CoNi₂Si₆ in I4/mmm, (100)-oriented surface, 5.7 Å film by PBEsol => density of states within about 0.2 eV of the Fermi energy 0.519 states/eV per atom
MoCrAl in I4mm by PBE (remark: doubtful) => density of states within about 0.2 eV of the Fermi energy 0.905 states/eV per atom, average electron speed at the Fermi level 2.744 10⁵ m/s, polycrystalline shear modulus in the Voigt-Reuss-Hill approximation 83.27 GPa, E_VRH 217.1 GPa, single-crystal elastic constant C11 307.0 GPa, single-crystal elastic constant C12 127.9 GPa
Pt2GeSi, (001) film, about 7 Å thick (on the ordered crystal's own axes) by AM05 => density of states within about 0.2 eV of the Fermi energy 0.358 states/eV per atom
Y₂CH₂ in P3̄m1, (112̄0)-oriented surface, 5.4 Å film by PBEsol => density of states within about 0.2 eV of the Fermi energy 0.285 states/eV per atom